- H in the Σ = 5 (210) symmetric tilt boundary of fcc Al, tilt axis [001], segregant areal density 1.12 nm^-2: DFT (PBEsol) (remark: the same calculation in r2SCAN missed its lab check) E_seg at the most stable site (reference: most stable site in bulk Al, negative = bound) -0.29 eV